DFT results

| crystal | case | theory | remark | result |
|---|---|---|---|---|
| aqueous cleavage of the Si-N bond of Si(NH2)3-N(SiH3)2 (a cluster model of silicon nitride) by acetic acid | 3 further explicit waters, etchant at 1 mol/L, associative path | PBE0-D3(BJ)/SMD//B3LYP-D4 | this method missed its lab check; probably overstates the barrier, as another protonated group would leave first; ωB97M-V's Si-N barriers are far below those from measured etch rates | Gibbs energy barrier at 25 °C (largest rise from the reactants or any minimum reached first) 108.2 kJ/mol; log10 of the Eyring rate per bond in s⁻¹ (25 °C, 1 mol/L of etchant) -6.2 |
| aqueous SiH3-SnH3 + F⁻ reaction (Si–Sn cleavage, SiGeSn cluster model) | 3 further explicit waters, etchant at 1 mol/L, associative path | LC-ωPBE-D3(BJ)/SMD//B3LYP-D4 | this method missed its lab check | Gibbs energy barrier at 25 °C (largest rise from the reactants or any minimum reached first) 76.6 kJ/mol; log10 of the Eyring rate per bond in s⁻¹ (25 °C, 1 mol/L of etchant) -0.6 |
| aqueous cleavage of the Si-Si bond of SiH3-SiH3 (a cluster model of silicon) by HF2⁻ with NH4⁺ | 3 further explicit waters, etchant at 1 mol/L, its parts already together, an alternative to the lowest path found, direct path with no adduct | PBE0-D3(BJ)/SMD//B3LYP-D4 | this method missed its lab check | Gibbs energy barrier at 25 °C (largest rise from the reactants or any minimum reached first) 108.4 kJ/mol |
| the aqueous cleavage of the Nb-O bond of NbO(OH)2-ONbO(OH)2 (a cluster model of Nb2O5) by water | 3 further explicit waters, in pure water, hydrolysis | ωB97M-V/C-PCM//B3LYP-D4 | this method missed its lab check; the metal has fewer neighbors than in many solids, so may react far more easily than its film; the metal may hold too few waters; ωB97M-V's barriers on metals are below measured ones; forms with a further bridge, which can be much lower, were left out | Gibbs energy barrier at 25 °C (largest rise from the reactants or any minimum reached first) 62.9 kJ/mol; log10 of the Eyring rate per bond in s⁻¹ (25 °C, in pure water) 1.8 |
| H3PO4-mediated Si–N bond cleavage in the Si(NH2)2F-NHSiH3 cluster model of SiN_x in water | no further explicit waters, etchant at 1 mol/L, an alternative to the lowest path found, associative path | r2SCAN-D4/SMD//B3LYP-D4 | this method missed its lab check; ωB97M-V's Si-N barriers are far below those from measured etch rates | Gibbs energy barrier at 25 °C (largest rise from the reactants or any minimum reached first) 48.9 kJ/mol |
| the aqueous cleavage of the Ge-H bond of GeH(GeH3)2-H (a cluster model of germanium) by HF | 4 further explicit waters, etchant at 1 mol/L, direct path with no adduct | ωB97M-V/SMD//B3LYP-D4 | this method missed its lab check; ωB97M-V's barriers for Ge and SiGe are far above those from measured etch rates | Gibbs energy barrier at 25 °C (largest rise from the reactants or any minimum reached first) 142.8 kJ/mol; log10 of the Eyring rate per bond in s⁻¹ (25 °C, 1 mol/L of etchant) -12.2; log10 of the second-order Eyring rate constant per bond in L mol⁻¹ s⁻¹ (25 °C, dilute limit) -12.2 |
| water-induced Si–F scission in Si(OH)2F-F under aqueous conditions | 3 further explicit waters, in pure water, associative path | ωB97M-V/C-PCM//B3LYP-D4 | this method missed its lab check | Gibbs energy barrier at 25 °C (largest rise from the reactants or any minimum reached first) 55.6 kJ/mol; log10 of the Eyring rate per bond in s⁻¹ (25 °C, in pure water) 3.1 |
| the aqueous cleavage of the Si-N bond of Si(OH)3-NHSiH3 (a cluster model of silicon nitride) by OH⁻ | 3 further explicit waters, etchant at 1 mol/L, an alternative to the lowest path found, associative path | DLPNO-CCSD(T)/CBS//B3LYP-D4 plus ωB97M-V/SMD solvation | this method missed its lab check; ωB97M-V's Si-N barriers are far below those from measured etch rates | Gibbs energy barrier at 25 °C (largest rise from the reactants or any minimum reached first) 63.5 kJ/mol |
| Si–N bond scission in aqueous Si(CH3)(OH)2-NHSiH3, a molecular model of SiCN, by H2O with the aid of H3PO4 | 3 further explicit waters, etchant at 1 mol/L, associative path | LC-ωPBE-D3(BJ)/SMD//B3LYP-D4 | this method missed its lab check; ωB97M-V's Si-N barriers are far below those from measured etch rates | Gibbs energy barrier at 25 °C (largest rise from the reactants or any minimum reached first) 44.9 kJ/mol; log10 of the Eyring rate per bond in s⁻¹ (25 °C, 1 mol/L of etchant) 4.9 |
| aqueous reaction in which HF breaks the Ge-Ge bond of the Ge model cluster Ge(GeH3)2F-GeH3 | 3 further explicit waters, etchant at 1 mol/L, direct path with no adduct | LC-ωPBE-D3(BJ)/SMD//B3LYP-D4 | this method missed its lab check; ωB97M-V's barriers for Ge and SiGe are far above those from measured etch rates | Gibbs energy barrier at 25 °C (largest rise from the reactants or any minimum reached first) 159.2 kJ/mol; log10 of the Eyring rate per bond in s⁻¹ (25 °C, 1 mol/L of etchant) -15.1 |
| cleavage of the Si–Si bond in the Si cluster model Si(SiH3)2(OH)-SiH3 by HF in water | 2 further explicit waters, etchant at 1 mol/L, an alternative to the lowest path found, associative path | ωB97M-V/SMD//B3LYP-D4 | this method missed its lab check | Gibbs energy barrier at 25 °C (largest rise from the reactants or any minimum reached first) 110.8 kJ/mol |
| wet-etch step in which aqueous H2F3⁻ breaks the Si-O bond of the SiO2 cluster model Si(OSiH3)2F-OSiH3 | 3 further explicit waters, etchant at 1 mol/L, an alternative to the lowest path found, associative path | r2SCAN-D4/SMD//B3LYP-D4 | this method missed its lab check | Gibbs energy barrier at 25 °C (largest rise from the reactants or any minimum reached first) 47.8 kJ/mol |